Calculated properties

LAK on r2SCAN geometries gives an O atom (bonded to 1 In and 2 Ga; 3.47 Å from the defect) at interstitial H (charge -1; as H on metal; nearest metals Ga at 1.8 Å, In at 2.0 Å, Zn at 2.3 Å, Ga at 2.9 Å and In at 3.2 Å) in amorphous-phase InGaZnO4 (remark: such values missed their lab check; a learned potential made the glass; usually not the lowest form at this charge; includes a lasting rearrangement of the glass) a ¹⁷O quadrupole coupling constant (C_Q) of 5.25 MHz.